Simulation summary

monoclinic YNi2C2 (space group Pm) | r2SCAN | calculated density: 6.41 g/cc | E_compound − E_competing phases: 86 meV/atom | E_coh: 6.01 eV atom⁻¹ | N(E_F): 0.35 per eV per atom
cubic Lu3Sc5Ni8 (space group Pm-3m) | r2SCAN | magnetization M: 0.00 μB per atom
InRhTiO5 (space group P21/c) | r2SCAN | calculated density: 6.43 g/cc | E_compound − E_competing phases: 25 meV/atom | E_coh: 5.42 eV atom⁻¹
monoclinic As2TeS2 (space group P21/c) | r2SCAN+rVV10 | calculated density: 4.35 g/cc | E_compound − E_competing phases: 13 meV/atom | E_coh: 3.07 eV atom⁻¹